DFT results

BaPt2In3 [C2/m] by r2SCAN => formation energy -0.72 eV atom⁻¹
ScIrAl [P-62m] by r2SCAN => formation energy -1.00 eV atom⁻¹
InNF [C2/m] by r2SCAN+rVV10 => formation energy -1.19 eV atom⁻¹
Tm2Co3Ga9 [Cmcm] by r2SCAN => formation energy -0.46 eV atom⁻¹